Simulation summary

Task: estimate the r²SCAN result for InP (F-43m) with Si replacing 1.56% of the In atoms (3.1×10²⁰ cm⁻³) (periodic doping, neutral charge state, lattice vectors held at pristine r2SCAN+rVV10 values, SOC off) (remark: the same calculation in HSE06 missed its lab check).
Answer: absorption-edge blueshift of the pristine host in the rigid-band approximation (RBA) at equivalent electron doping 0.893 eV, optical effective mass m*_opt from rigidly filling the undoped host's conduction band with as many electrons 0.258 m_e and unscreened plasmon energy of the undoped host at matched electron density in the rigid-band approximation (RBA) 1.28 eV

Task: estimate the TASK on r2SCAN geometries result for bulk Ge (Fd-3m) containing B_Ge defects at a site fraction of 0.781% (3.4×10²⁰ cm⁻³) (periodic dopants in the neutral charge state, undoped r2SCAN lattice vectors, spin-orbit effects omitted, bottom of the conduction band taken at L) (remark: the same calculation in HSE06 missed its lab check).
Answer: increase in the absorption threshold energy on adding the same number of holes to the undoped host in jellium 0.454 eV, optical mass of the pristine host at the same hole density with compensating jellium 0.250 m_e and unscreened plasmon energy of the undoped host at matched hole density in a homogeneous neutralizing background 1.37 eV

Q: What does TASK on r2SCAN geometries give for GaAs (F-43m) with Si replacing 3.7% of the As atoms (8.1×10²⁰ cm⁻³) (neutral dopants in a periodic supercell, undoped r2SCAN lattice parameters, without SOC) (remark: the same calculation in HSE06 missed its lab check)?
A: The shift of the absorption edge to higher energy is 0.414 eV, the hole optical effective mass is 0.403 m_e and the ħω_p is 1.67 eV.

Task: estimate the r²SCAN result for InP (F-43m) with Be replacing 3.12% of the In atoms (6.1×10²⁰ cm⁻³) (periodic doping, neutral charge state, lattice vectors held at pristine r2SCAN+rVV10 values, SOC off) (remark: the same calculation in HSE06 missed its lab check).
Answer: Burstein–Moss shift of the undoped host at the same hole concentration in the rigid-band approximation 0.324 eV, rigid-band m*_opt of the dopant-free host at matched hole concentration 0.512 m_e and bare plasma frequency ωp of the pristine host under rigid-band p-type doping to the same carrier density 1.28 eV

Task: estimate the LAK on r2SCAN geometries result for GaN (P63mc) with Ge on 2.08% of the Ga sites (9.2×10²⁰ cm⁻³) (periodic array of neutral dopants, at the undoped r2SCAN lattice, no spin-orbit coupling) (remark: the same calculation in HSE06 missed its lab check).
Answer: absorption-edge blueshift of the pristine host in the rigid-band approximation (RBA) at equivalent electron doping 1.290 eV, optical effective mass m*_opt from rigidly filling the undoped host's conduction band with as many electrons 0.420 m_e and unscreened plasmon energy of the undoped host at matched electron density in the rigid-band approximation (RBA) 1.73 eV

Q: What does TASK on r2SCAN geometries give for GaN (P63mc) with Zn on 2.08% of the Ga sites (9.2×10²⁰ cm⁻³) (periodic array of neutral dopants, at the undoped r2SCAN lattice, no spin-orbit coupling) (remark: the same calculation in HSE06 missed its lab check)?
A: The shift of the absorption edge to higher energy is 0.139 eV, the hole optical effective mass is 1.59 m_e and the ħω_p is 0.892 eV.

Q: What does LAK on r2SCAN geometries give for I-doped β-Ga2O3 (C2/m, 2.78% of O sites substituted, 1.6×10²¹ cm⁻³) (periodic array of neutral dopants, site beside 3 Ga (1 of them tetrahedral), at the undoped r2SCAN lattice, no spin-orbit coupling) (remark: the same calculation in HSE06 missed its lab check; forms that distort the whole host were lower)?
A: The absorption-edge blueshift of the pristine host in the rigid-band approximation (RBA) at equivalent electron doping is 1.350 eV, the optical effective mass m*_opt from rigidly filling the undoped host's conduction band with as many electrons is 0.483 m_e and the unscreened plasmon energy of the undoped host at matched electron density in the rigid-band approximation (RBA) is 2.13 eV.

Task: estimate the r²SCAN result for W-doped β-Ga2O3 (C2/m, 4.17% of Ga sites substituted, 1.6×10²¹ cm⁻³) (uncharged dopants in a regular array, each next to 6 oxygen atoms, r2SCAN lattice as before doping, mirror-only site symmetry, SOC ignored) (remark: the same calculation in HSE06 missed its lab check; dopant states pin the Fermi level, so the carrier count is an estimate).
Answer: absorption-edge blueshift of the pristine host in the rigid-band approximation (RBA) at equivalent electron doping 0.422 eV, optical effective mass m*_opt from rigidly filling the undoped host's conduction band with as many electrons 0.321 m_e and unscreened plasmon energy of the undoped host at matched electron density in the rigid-band approximation (RBA) 0.905 eV

Q: What does HSE06 on r2SCAN geometries give for InP (F-43m) with Mg replacing 3.7% of the In atoms (7.3×10²⁰ cm⁻³) (periodic doping, neutral charge state, lattice vectors held at pristine r2SCAN+rVV10 values, SOC off) (remark: this method missed its lab check)?
A: The Burstein–Moss shift of the undoped host at the same hole concentration in the rigid-band approximation is 0.382 eV, the rigid-band m*_opt of the dopant-free host at matched hole concentration is 0.500 m_e and the bare plasma frequency ωp of the pristine host under rigid-band p-type doping to the same carrier density is 1.42 eV.

Task: estimate the LAK on r2SCAN geometries result for Ta-doped β-Ga2O3 (C2/m, 4.17% of Ga sites substituted, 1.6×10²¹ cm⁻³) (r2SCAN cell dimensions of the dopant-free crystal, periodic neutral dopants on 6-coordinate sites with O ligands, spin-orbit effects excluded) (remark: the same calculation in HSE06 missed its lab check).
Answer: absorption-edge blueshift of the pristine host in the rigid-band approximation (RBA) at equivalent electron doping 1.350 eV, optical effective mass m*_opt from rigidly filling the undoped host's conduction band with as many electrons 0.483 m_e and unscreened plasmon energy of the undoped host at matched electron density in the rigid-band approximation (RBA) 2.13 eV

Task: estimate the LAK on r2SCAN geometries result for ZnO:Br (P63mc, [Br] = 2.6×10²¹ cm⁻³, 6.25% of O sites) (neutral dopants in a periodic supercell, undoped r2SCAN lattice parameters, without SOC) (remark: the same calculation in HSE06 missed its lab check).
Answer: absorption-edge blueshift of the pristine host in the rigid-band approximation (RBA) at equivalent electron doping 1.965 eV, optical effective mass m*_opt from rigidly filling the undoped host's conduction band with as many electrons 0.579 m_e and unscreened plasmon energy of the undoped host at matched electron density in the rigid-band approximation (RBA) 2.51 eV

Task: estimate the TASK on r2SCAN geometries result for bulk Ge (Fd-3m) containing Bi_Ge defects at a site fraction of 0.463% (2.0×10²⁰ cm⁻³) (periodic dopants in the neutral charge state, undoped r2SCAN lattice vectors, spin-orbit effects omitted, bottom of the conduction band taken at L) (remark: the same calculation in HSE06 missed its lab check; the sampled k-points may miss some valleys).
Answer: optical band gap widening (undoped host, same electron concentration, jellium background) 0.296 eV, electron effective mass from the plasma frequency (undoped host in jellium, same n) 0.140 m_e and unscreened ħω_p (undoped host, same electron count, jellium background) 1.41 eV